formula & symmetry & case & theory & substitutional energy [eV] \\
\hline
MoN & P63/mmc & Zn substituting for Mo (site 1 of 2), 1 in 16 & DFT (PBEsol) & 1.62 \\
Si$_{7}$C$_{3}$ & Cm, #8 & point defect $\mathrm{Al_{Si}}$ (site 4 of 7), sublattice concentration 1/21 & PET-OMAD-S (machine-learned potential) & 0.05 \\